Calculated properties

Crystal & System & Theory & Remark & Result \\
\hline
Si vacancy near the interface of SiO2 on Si(001) under 1.5% biaxial tension & 7.6 Å into the Si from interface 1, Si coordination 4 & DFT-HSE06 & one site in one model; one charge is only metastable; the defect moves or rebonds away from this site; this method missed its lab check; includes rebonding & vertical level above valence band of Si (charge -1 to -2) 1.31 eV; relaxation energy after the vertical transition (charge -1 to -2) 0.37 eV; vertical level above valence band of Si (charge -2 to -1) 0.69 eV; relaxation energy after the vertical transition (charge -2 to -1) 0.25 eV; mass-weighted displacement ΔQ between the charge states (-1/-2) 8.8 amu^½ Å \\
a Si dangling bond (backed by three Si) near the interface of HfSiO4 on Si(001) & 0.6 Å into the Si from interface 2, the lower (001) face of Si against HfSiO4 & DFT-HSE06 & one site in one model; this method failed its lab check & vertical level above valence band of Si (charge 0 to -1) 1.19 eV; relaxation energy after the vertical transition (charge 0 to -1) 0.33 eV; vertical level above valence band of Si (charge -1 to 0) 0.39 eV; relaxation energy after the vertical transition (charge -1 to 0) 0.47 eV; mass-weighted displacement ΔQ between the charge states (0/-1) 3.0 amu^½ Å \\